Simulation summary

Formula & Space group & System & Method & γ_surf [J/m²] \\
\hline
CoFe3N4 & P-43m & (111) surface & r2SCAN & 1.38 \\
trigonal intermetallic Ti₂MoFe₆ & P3̄m1 & (0001)-oriented surface & r2SCAN & 2.49 \\
tetragonal CdSnSb₂ (cadmium tin antimonide) & P4̄m2 & (110)-oriented surface & r2SCAN+rVV10 & 0.56 \\
cubic K₃BiTe₃ (potassium bismuth telluride) & P2₁3 & (201)-oriented surface & r2SCAN+rVV10 & 0.33 \\
monoclinic K₃SnTe₃ (potassium tin telluride) & C2/m & (010)-oriented surface & r2SCAN & 0.17 \\
V2MnCo3 & P-3m1 & (10-13) surface & r2SCAN+rVV10 & 3.00 \\
trigonal Na₂MgSc₂Te₅ (sodium magnesium scandium telluride) & P3m1 & (011̄2)-oriented surface & r2SCAN+rVV10 & 0.50 \\
monoclinic Co₃NiAlSi₃ (cobalt nickel aluminum silicide) & P2₁ & (210)-oriented surface, no spin & r2SCAN & 2.21 \\
BeBr2 & Pbcm & (100) surface & r2SCAN+rVV10 & 0.10 \\
hexagonal B₄C₃V₃W₂ & P6̄m2 & (101̄3)-oriented surface & r2SCAN & 2.83 \\
trigonal B₂I₁₂Mg₃ & P3̄ & (21̄1̄5)-oriented surface & r2SCAN & 0.07 \\
orthorhombic ZrReN₂ (zirconium rhenium nitride) & Pnma & (010)-oriented surface & PBEsol & 1.70 \\
orthorhombic intermetallic Cs₂Au₃ & Immm & (100)-oriented surface & r2SCAN & 0.20 \\
TcNi2B2 & C2/m & (31-2) surface, no spin & r2SCAN & 2.47 \\
orthorhombic CdFr₄Po₄Sr & I222 & (110)-oriented surface & r2SCAN+rVV10 & 0.22 \\
rhombohedral AlCu₃Ga₄N₄V₁₂ & R3 & (31̄2̄1)-oriented surface & r2SCAN & 2.63 \\
tetragonal Ta₂Fe₄AlSi (tantalum iron aluminum silicide) & P4/mmm & (100)-oriented surface & r2SCAN & 2.39 \\
orthorhombic AsGeNi₄ & Pnma & (012)-oriented surface, no spin & r2SCAN & 1.26 \\
trigonal La₂MnAlSi₂ (lanthanum manganese aluminum silicide) & P3̄m1 & (011̄4)-oriented surface & r2SCAN & 1.02 \\
Mn2CrO6 & P42/mnm & (110) surface & r2SCAN & 1.08 \\
monoclinic intermetallic MoCo & P2₁/m & (101̄)-oriented surface & r2SCAN & 2.81 \\
orthorhombic Cs₂MnTe₂ (cesium manganese telluride) & Ibam & (110)-oriented surface & r2SCAN+rVV10 & 0.22 \\
Mn2FeRuO6 & R-3 & (0001) surface & r2SCAN+U & 0.93 \\
orthorhombic intermetallic Lu₂Ni₉Al & Cmmm & (010)-oriented surface & r2SCAN & 2.09 \\
orthorhombic Na₂CrN₂ (sodium chromium nitride) & Ibam & (121)-oriented surface & PBEsol & 0.67 \\
rhombohedral AsGaSZn & R3m & (112̄0)-oriented surface & r2SCAN & 0.59 \\
cubic intermetallic Ti₅Ni₈Ga₃ & Pm3̄m & (110)-oriented surface, no spin & PBEsol & 1.84 \\
tetragonal MnFe₃N₄ (manganese iron nitride) & I4̄2m & (102)-oriented surface & r2SCAN & 1.61 \\
Co2CuGa4 & P4/mmm & (210) surface & r2SCAN & 1.36 \\
HfTa2W2B4C3 & P-6m2 & (10-11) surface & PBEsol & 3.67 \\
trigonal intermetallic Fe₆CoIrPt & P3̄m1 & (011̄1)-oriented surface & r2SCAN & 2.43 \\
rhombohedral Li₁₁Ni₁₃O₃₂ (lithium nickel oxide) & R32 & (101̄1)-oriented surface & r2SCAN & 1.32 \\